{"compound": "gaseous Zr(OMe)3(SMe)⁻", "system": "doublet, anion of: (methanethiolato)trimethoxozirconium", "method": "ωB97X-D3(BJ)", "remark": "the ion is at best metastable", "Hirshfeld charge q(Zr) [e]": 0.46, "Hirshfeld partial charge of each methoxide ligand [e]": -0.35, "Hirshfeld charge on the methanethiolato ligand [e]": -0.40, "Hirshfeld ρs(Zr)": 0.86, "Hirshfeld spin population of each OMe group": 0.04, "Hirshfeld spin population on the methanethiolato ligand": 0.04}
{"compound": "adsorbed Ir monomer on Si(100)-(2×1) with one Cl at each end of every surface dimer", "method": "r2SCAN+rVV10", "remark": "this method missed its lab check on barriers; the adatom is metastable, as it's lower once it enters or rearranges the surface; it may sink or react before it hops; it lies within the top layers, so is no ordinary adatom", "hopping diffusion barrier E_hop along the next-easiest direction after the easiest [eV]": 1.733}